{"compound": "Heusler ScPt2Al", "method": "r2SCAN, from the optical spectrum", "intraband plasma energy ħω_p [eV]": 6.45}
{"compound": "PtTeSe", "space_group": "P3m1", "method": "optB86b-vdW", "ΔEf [eV per atom]": -0.37}
{"compound": "Nb9 O25 P1", "space_group": "I-4", "method": "r2SCAN", "ε∞": 4.99, "lowest optic-mode frequency ω_opt,min [cm^-1]": -150, "ω_max(Γ) with LO–TO splitting [cm^-1]": 1111, "maximum principal refractive index n_max": 2.25, "largest principal Born effective charge of Nb [e]": 11.02}
{"compound": "As1 Na1 Sr1", "space_group": "P-62m", "method": "r2SCAN", "ε(0)": 15.9}
{"compound": "CdAs2O6", "space_group": "P-31m", "method": "r2SCAN with independent particles and HSE06's gap", "IPA optical dielectric constant": 3.60, "Vd": 45.8, "variation of the optical absorption onset with polarisation [eV]": 0.23, "optical absorption coefficient α at 589 nm [per μm]": 0.00}
{"compound": "Ga1 Ge3 Hf1 Sc1", "space_group": "Amm2", "method": "r2SCAN", "ΔEf [eV per atom]": -0.54}
{"compound": "Al6 Li1 Zn1", "space_group": "Fm-3m", "method": "linear response in PBEsol", "dimensionless e-ph coupling constant": 0.48}
{"compound": "Au1 Bi1 O2", "space_group": "R-3m", "method": "at 0 K, the Pockels tensor", "maximum clamped Pockels coefficient r^S [pm/V]": 0.00, "maximum clamped electro-optic figure of merit n³r/ε (ε along the field) [pm/V]": 0.00, "maximum n³r (clamped) [pm/V]": 0.00}
{"compound": "chalcopyrite ZnSnAs2", "method": "r2SCAN", "ρ [g/cm3]": 5.48, "experiment": "density 5.53 g/cm³ (chalcopyrite, pycnometric)"}
{"compound": "Hg1 Pb3 Pt2", "space_group": "P-6m2", "method": "r2SCAN with spin-orbit coupling", "average spin splitting at the Fermi level (r2SCAN) [meV]": 83}
{"compound": "Rb2NaTlBr6", "space_group": "Fm-3m", "method": "r2SCAN+rVV10", "calculated VBM–CBM gap [eV]": 1.30}
{"compound": "Cs3 Na2 O5 Ta1", "space_group": "C2/c", "system": "temperature: 300", "method": "Boltzmann equation in r2SCAN", "r²SCAN-calculated mean κph at 300 K [W/(m K)]": 0.72, "lowest directional κL at 300 K (r2SCAN, phonon BTE) [W/(m K)]": 0.49, "highest-to-lowest directional ratio of lattice thermal conductivity κl at 300 K obtained by solving the BTE with r2SCAN force constants": 1.99, "average phonon linewidth-to-frequency ratio at 300 K from the Boltzmann transport equation with r2SCAN [%]": 8.0, "Wigner coherence term as a fraction of the total lattice thermal conductivity at 300 K (r2SCAN, Boltzmann transport) [%]": 39}